Simulation summary

## an O vacancy with added S near the interface of SiO2 on Si0.5Ge0.5(001) strained to Si, 0.3 Å into the Si0.5Ge0.5 from interface 1
HSE06 hybrid DFT results
remark: one site in one model; shallow levels aren't counted
thermodynamically stable charge state for all Fermi levels in the Si0.5Ge0.5 gap: 0.00 e

## Ge on Si's site near the interface of pseudomorphic Si0.5Ge0.5 on Si(001), 0.7 Å into the Si from interface 1, at a site bonded to 1 Ge + 3 Si
TASK results
remark: one site in one model; shallow levels aren't counted
thermodynamically stable charge state for all Fermi levels in the Si0.5Ge0.5 gap: 0.00 e